[r²SCAN] MgO [Fm-3m], in shear on (111) along [1-10], other stresses relaxed (remark: this method missed its lab check; in r2SCAN an instability sets in before the peak): ideal shear strength τ_max (first peak of true stress vs. strain) = 19.2 GPa, ratio of ideal shear strength to shear modulus = 0.155
[HSE06 on r2SCAN geometries] a-InGaZnO (In:Ga:Zn = 2:3:1), O atom (bonded to 3 Ga at 1.89 to 1.95 Å), undefected host, quenched structure no. 2 (remark: such values missed their lab check; a learned potential made the glass): ¹⁷O NMR quadrupolar coupling parameter C_Q = 4.98 MHz